GaAs (gallium arsenide) [F-43m], nitrogen on the arsenic sublattice at the Ga-core 90° Shockley partial dislocation, Burgers vector 1/6⟨112⟩, line along ⟨110⟩, glide plane (111), core structure: glide set, with the double-period reconstruction, one defect per 16.0 Å of line by r2SCAN meta-GGA (remark: this method missed its lab check in Si) -> binding energy to the dislocation (positive if they attract, Fermi level 0.21 eV above the valence band) 0.63 eV, binding energy to the dislocation (positive if they attract, Fermi level 0.82 eV above the valence band) 0.59 eV
InP (indium phosphide) [F-43m], germanium on the indium sublattice at the P-core 30° Shockley partial dislocation, Burgers vector 1/6⟨112⟩, line along ⟨110⟩, glide plane (111), core structure: glide set, with its core atoms paired along the line, one defect per 16.7 Å of line by HSE06 on r2SCAN geometries (remark: the same calculation in r2SCAN missed its lab check in Si; includes the potential of a charged line, which depends on the cell) -> binding energy to the dislocation (positive if they attract, charge +1) 0.17 eV
SiC (silicon carbide) [P6<sub>3</sub>mc], Sn on the Si sublattice at the C-terminated core of the Frank partial dislocation of vacancy character, 4H polytype, b = 1/4[0001], line direction ⟨11-20⟩, fault plane (0001), lowest-energy core found, one defect every 12.3 Å along the line by r2SCAN meta-GGA (remark: this method missed its lab check in Si) -> binding energy to the dislocation (positive if they attract, charge 0) 1.44 eV
Si [Fd-3m], Mg on Si's site at the perfect 60° dislocation, Burgers vector 1/2⟨110⟩, line along ⟨110⟩, glide plane (111), core structure: glide set, with a 5/7 ring and its core atoms paired along the line, one defect per 15.4 Å of line by HSE06 on r2SCAN geometries (remark: the same calculation in r2SCAN missed its lab check) -> binding energy to the dislocation (positive if they attract, Fermi level 0.23 eV above the valence band) 2.24 eV, binding energy to the dislocation (positive if they attract, Fermi level 0.73 eV above the valence band) 1.73 eV
GaN (gallium nitride) [P6<sub>3</sub>mc], F substituting for N at a c-type threading screw dislocation (TSD), pure screw, b = [0001] along its own line, minimum-energy core found, single defect in a cell 10.4 Å long along the line by HSE06 on r2SCAN geometries (remark: the same calculation in r2SCAN missed its lab check in Si) -> binding energy to the dislocation (positive if they attract, Fermi level 1.36 eV above the valence band) 2.34 eV, binding energy to the dislocation (positive if they attract, Fermi level 3.07 eV above the valence band) 4.34 eV